compound  system  functional  remark  result
a-InGaZnO4 (low density, 5.24 g/cc)  O atom (bonded to 3 In; 1.59 Å from the defect) at interstitial H (charge -1; as a hydroxyl; nearest metals Ga at 2.5 Å, In at 2.6 Å, In at 2.8 Å, In at 2.8 Å and In at 3.1 Å)  r²SCAN  such values missed their lab check; a learned potential made the glass; metals trap two of the electrons, and in HSE06 such forms are almost never as stable as charge +1  NQCC C_Q for ¹⁷O 1.87 MHz; EFG tensor asymmetry 0.26
amorphous oxide of In and Zn in the atomic ratio 5:1  O atom (bonded to 3 In and 1 Zn; 2.61 Å from the defect) at an O vacancy holding two H (charge 0; as two H on metals; the missing O was bonded to 4 In and 1 Zn; nearest metals Zn at 1.7 Å, In at 2.4 Å, In at 2.6 Å, In at 2.7 Å and In at 2.7 Å)  HSE06 on r2SCAN geometries  such values missed their lab check; a learned potential made the glass  NQCC C_Q for ¹⁷O -2.65 MHz
amorphous 1:3:6 indium-gallium-zinc oxide  O atom (bonded to 3 Zn; 3.23 Å from the defect) at an O vacancy (charge 0; the missing O was bonded to 2 Ga and 2 Zn; nearest metals Ga at 1.4 Å, Ga at 1.6 Å, Zn at 2.1 Å, Zn at 2.5 Å and Zn at 3.3 Å)  LAK on r2SCAN geometries  such values missed their lab check; a learned potential made the glass  NQCC C_Q for ¹⁷O 4.09 MHz
amorphous Ga-Zn oxide (Ga:Zn = 5:1)  O atom (bonded to 2 Ga and 1 Zn at 1.86 to 1.99 Å), defect-free, quenched sample 2  r²SCAN  such values missed their lab check; a learned potential made the glass  NQCC C_Q for ¹⁷O 5.53 MHz; EFG tensor asymmetry 0.64